DFT results

| Crystal | Case | Theory | Remark | Q_Bader of Co (ground state) [e] | q_Bader(Co) with the core hole (hole charge included) [e] | Co atomic spin moment (ground state) [Bohr magnetons] | Local spin moment of Co in the presence of the core hole [Bohr magnetons] |
|---|---|---|---|---|---|---|---|
| bare Co(0001) slab | surface Co atom (bonded to 9 Co, and to Si and I of the adsorbate; 0.1 Å above the adsorbate-free surface's top heavy atom; one of 2 alike) beside reacted SiI4 (split into Si (on Co) and 4 × I (on Co)), θ = 1.19 nm⁻² | r2SCAN on r2SCAN+rVV10 geometries | other products may be lower | -0.07 | -0.13 | 1.62 | 0.32 |